Simulation summary

| crystal | space group | case | method | N(E) within ~0.2 eV of E_F [states/eV per atom] |
|---|---|---|---|---|
| tetragonal Sc6AlSn | No. 123 | +1.5% shear, axes [001] and [100] | DFT-LDA | 1.697 |